Computed values

r2SCAN predicts that the (100) surface plane of celestine (SrSO4) [Pnma, No. 62] (O termination above Sr, from the bulk band edges) has an EA of -0.72 eV.
r2SCAN gives the (100) surface of L12 Pt3Zn [Pm-3m] (ending in 2 Pt over PtZn) an E_vac − EF of 5.53 eV.
r2SCAN+rVV10 with HSE06 band edges gives In vacancy in In4AsP3 [P-43m] a zero-phonon line (ZPL) for electron capture at q = +3 of 0.83 eV, a Franck-Condon shift dFC for capture of an electron by a center of charge +3 of 0.32 eV, an average phonon energy for electron capture in charge state +3 of 12 meV, a lower limit of the Huang-Rhys parameter for electron capture at q = +3 of 25.9, a classical CC-diagram barrier to nonradiative electron trapping by a defect of charge +3 of 0.21 eV and a peak photon energy emitted if electron capture by the +3 charge state is radiative of 0.51 eV.
r2SCAN+rVV10 predicts that CmTeI [Pmmn, No. 59] has a 1L electron affinity of 4.07 eV, a layer thickness d (between outermost atomic centres) of 6.79 Å, a single-layer strain on separation from the parent crystal of -0.2 %, a basal spacing of the crystal of 8.69 Å and a shortest distance between atoms in adjacent layers of 4.28 Å.
r2SCAN gives a vacancy–Si defect pair (V_N–Si_Ga) in wurtzite GaN [P63mc, No. 186] (remark: Si_Ga–v_N(+4) may not be converged) a (+4/+2) CTL above the VBM of -0.25 eV.
r2SCAN predicts that the (10-10) surface of VMoC [P3m1] (ending in Mo over C and, on the other side, ending in V over C) has a mean E_surf of 3.41 J/m2 and an isotropic part of the mean tensile surface stress of 2.5 N/m.
r2SCAN predicts that the beta-AgCuPO4(001) surface (Ag termination above O, from the bulk band edges) has an IP of 6.11 eV.
r2SCAN predicts that the UO2(IO3)2(001) surface [P21/c, No. 14] (O termination above I, a half-occupied layer of O and O) has a surface energy per unit area of 0.33 J/m2.